At the r²SCAN level, Pb2B2S5 (P41212) shows a number of electrons in occupied 6s states per Pb atom of 1.9, a VBM-referenced center of mass of the occupied Pb 6s partial DOS of -7.15 eV, a number of electrons in occupied 6p states per Pb atom of 1.5, a number of electrons in occupied 2p states per B atom of 2.3, a number of electrons in occupied 3p states per S atom of 4.4 and a VBM-referenced center of mass of the occupied S 3p partial DOS of -2.84 eV.
At the r²SCAN level, FeMn3 (Pmmm) shows a distance between the nearest manganese and iron atoms of 2.57 Å and a shortest Mn–Mn bond length of 2.61 Å.
At the GW (G0W0@r2SCAN) level, ordered Mg0.8Zn0.2O (C2/m) shows a computed smallest direct gap of 7.01 eV, a spectral weight of the quasiparticle peak at the VBM of 0.80, a Z_CBM of 0.85, a computed fundamental gap including spin–orbit effects of 6.48 eV and a computed minimum direct band gap with spin-orbit coupling of 7.01 eV.
According to r²SCAN, AgPd6Ba12 (Im-3) has a N(EF) of 0.48 per eV per atom.
According to r²SCAN, Al6CrZr (P4/mmm) has a Zr 4d projected DOS at the Fermi level (states/eV per Zr atom) of 0.70, a Cr 3d projected DOS at the Fermi level (states/eV per Cr atom) of 0.77 and an Al 3p projected DOS at the Fermi level (states/eV per Al atom) of 0.15.
According to r²SCAN, Sn3FeSe (Pm-3m) has an energy above the convex hull of 220 meV per atom, an atomisation energy per atom of 3.36 eV per atom, a ρ of 6.99 g/cm³ and a ΔEf with SOC of 0.041 eV per atom.
According to r²SCAN, LiPuHfS4 (Imma) has a Pu magnetic moment of 4.68 μB and a Hf magnetic moment of 0.03 μB.
At the r2SCAN+rVV10 shifted to the HSE06 gap level, HgAsS2Br (P21/m) shows an index of refraction along b at a wavelength of 589 nm of 2.60, an index of refraction at 36° to the a-axis for a wavelength of 589 nm of 2.42 and a refractive index at 589 nm at 26° to the c axis of 3.10.
According to HSE06, RhSr4H7 (C2/m) has a computed band gap of 0.00 eV.
At the HSE06 level, LiScC2N4 (Pbcn) shows a computed smallest direct gap of 4.24 eV and a computed fundamental gap including spin–orbit effects of 4.18 eV.
According to r²SCAN, Ga2CoY8 (C2/m) has a magnitude of the Ga quadrupole coupling constant of 12.0 MHz and a Ga NQR frequency ν_NQR (highest line) of 6.15 MHz.
At the HSE06 level, ThLi2Br6 (P-31m) shows a computed smallest direct gap of 5.44 eV, a computed fundamental gap including spin–orbit effects of 5.19 eV and a computed minimum direct band gap with spin-orbit coupling of 5.35 eV.
At the r²SCAN level, Cs3RuOF5 (I4mm) shows a distance between the nearest ruthenium and oxygen atoms of 1.77 Å, a distance between the nearest ruthenium and fluorine atoms of 2.00 Å and a distance between the nearest cesium and fluorine atoms of 2.78 Å.
According to r2SCAN with spin–orbit coupling, C12H17NOZn (P-1) has a r2SCAN band gap with spin-orbit coupling of 2.19 eV.
At the r²SCAN level, CuRhBa2 (Amm2) shows an absorptive part of the interband relative permittivity at 0.5 eV of 55, an absorptive part of the interband relative permittivity at 0.75 eV of 34, an absorptive part of the interband relative permittivity at 1 eV of 20, an absorptive part of the interband relative permittivity at 1.25 eV of 16, an absorptive part of the interband relative permittivity at 1.5 eV of 14 and an absorptive part of the interband relative permittivity at 2 eV of 13.
At the r²SCAN level, Al2NiCo (P4/mmm) shows a CIELAB lightness L* of 70, an a* value of 3, a CIE b* of 1 and a C*ab of 3.
At the r²SCAN level, AgYGe2S6 (C2/c) shows a Bader volume averaged over Ag sites of 20.5 Å^3, a Bader volume averaged over Y sites of 15.0 Å^3, a Bader volume averaged over Ge sites of 13.2 Å^3 and a Bader volume averaged over S sites of 28.2 Å^3.
At the r²SCAN level, VFe8 (I4/mmm) shows a mean imaginary dielectric constant ε₂ due to interband transitions at wavelengths of 800 to 2500 nm of 32.
According to r²SCAN, α-CdP2O6 has a conduction-band effective mass of 0.54 m_e.
According to r²SCAN, ZnPdY4 (F-43m) has a Bader volume averaged over Y sites of 21.2 Å^3, a Bader volume averaged over Pd sites of 34.4 Å^3 and a Bader volume averaged over Zn sites of 31.8 Å^3.
According to r²SCAN, Hf4SiC2Sb (P-6m2) has a DOS(EF) (with SOC) of 0.43 per eV per atom.
According to r2SCAN+rVV10, VRbCl6 (C2/m) has a ΔEf of -1.53 eV per atom.
According to r²SCAN, AlFe4W (F-43m) has a N(EF) of 0.61 per eV per atom.
According to r²SCAN, Na6OSI2 (Fm-3m) has a zz component of the Na electric-field-gradient tensor in its principal axis system of -3.67 ×10²¹ V/m², a ηQ(Na) of 0.00, a magnitude of the Na quadrupole coupling constant of 9.23 MHz, a Na NQR frequency ν_NQR (highest line) of 4.61 MHz, a zz component of the O electric-field-gradient tensor in its principal axis system of 0.00 ×10²¹ V/m² and a zz component of the S electric-field-gradient tensor in its principal axis system of 0.00 ×10²¹ V/m².
At the r²SCAN level, CuPd3Sr4 (Pmm2) (remark: metallic, and in good metals electrons carry most of the heat) shows a Pugh's ratio B/G of 2.00, a longitudinal sound velocity vL of 3.44 km/s, a shear sound velocity of 1.88 km/s, an average acoustic velocity of 2.10 km/s, a θD of 207 K and an amorphous limit of the lattice thermal conductivity of 0.44 W m⁻¹ K⁻¹.
According to r²SCAN, Sr2In2Sn3 (C2/m) has a B0 of 40 GPa.
According to r²SCAN, PdNb2Ti3 (P4/mmm) has a N(EF) of 1.03 per eV per atom.
According to r2SCAN+U, Mn2FeSbO6 (P21/c) has a band gap pressure coefficient of -0.9 meV/GPa, a computed dE_g/d ln V of 0.17 eV, a computed derivative of the smallest direct gap with respect to ln V of 0.12 eV, a d(log moment)/d(log volume) of 0.08 and a modulus of hydrostatic compression of 186 GPa.
At the r²SCAN level, Zn2CuK3F9 (C2/m) shows a hole eff. mass (b direction) of 1.5 m_e and a hole mass 19° off [10−1] of 2.7 m_e.
At the r²SCAN level, InAg2Ba5 (I4/mcm) shows a Js of 0.015 T and a spin polarization at the Fermi level of 14 %.
According to r²SCAN, Pt3TiLa2Si4 (P-4m2) has an optical dielectric constant (real part, 633 nm) of 2.3 and an absorptive part ε2 of the complex permittivity for 633 nm light of 17.
According to r2SCAN+rVV10, PdPoI2 (P21/m) has a distance between the nearest palladium and polonium atoms of 2.69 Å, a distance between the nearest palladium and iodine atoms of 2.79 Å and a distance between the nearest polonium and iodine atoms of 3.19 Å.